Calculated properties

1. reaction of H$_3$PO$_4$ with the titanium silicate model compound Ti(OH)$_3$-OSi(OH)$_3$ to break the Ti–O bond under aqueous conditions, plus 3 explicit H2O, etchant conc. 1 M, route beginning with attachment of the incoming group to the metal: PBE0-D3(BJ)/SMD//B3LYP-D4 (remark: this method missed its lab check; includes the metal's uptake of water; the metal may hold too few waters; forms with a further bridge, which can be much lower, were left out) relative free energy ΔG of IM1 at 25 °C (bond still intact, new ligand other than water at the metal centre, separated reactants taken as zero) -34.1 kJ/mol, G(TS2) − ΣG(isolated reactants) for the Ti–O bond-forming step at 25 °C -7.7 kJ/mol, relative Gibbs energy ΔG of INT2 (bond uncleaved, incoming non-water group bound to the metal, 25 °C, separated reactants as zero) -37.5 kJ/mol, ΔG(TS3, H transfer) vs. separated reactants at 25 °C -9.1 kJ/mol
2. substitutional Cl at the O site in low-density amorphous InGaZnO$_4$ (ρ = 5.24 g/cm³), averaged over sites: HSE06 (relaxed in HSE06) + transition-state theory with r2SCAN prefactors (remark: a learned potential made the glass; not checked against measurements; only 4 of 8 sites gave a value; a lower hop is often missed; one hop doesn't show how mobile it is) log10 of the Cl hopping rate in s⁻¹ over the lowest barrier, charge state +1, at 100 °C -6.9, log10 of the Cl hopping rate in s⁻¹ over the lowest barrier, charge state +1, at 250 °C -1.2, log10 of the Cl hopping rate in s⁻¹ over the lowest barrier, charge state +1, at 400 °C 2.0
3. α-Al$_2$O$_3$(0001) (hydroxylated, bridging OH: 15.3 nm⁻²), band of the O-H stretch of OH bonded to two Al (one mode per cell) at the reacting site after the step O-SiMe3* + TiCl4 → O-TiCl3* + SiMe3Cl (earlier: SiMe3(NMe2) binds at O-H and loses NMe2 as HNMe2), 1.4 nm² supercell: PBEsol (remark: not checked against measurements; the product may have lower forms; rough, from few k-points) in-plane IR intensity per cell (x + y) 13 km/mol
4. diamond cubic Si (Fd-3m), Au on Si's site next to interstitial Na, charge -1, spin 1/2, about C1 symmetry, nucleus: Si with 4 Si at 2.35 to 2.36 Å, 5.89 Å from the atom with the most spin: HSE06 (remark: the isotropic part lacks core polarization) weakest principal silicon-29 hyperfine coupling -17.9 MHz, middle principal silicon-29 HFC value by magnitude -19.1 MHz, largest-magnitude principal value of the ²⁹Si hyperfine tensor -29.6 MHz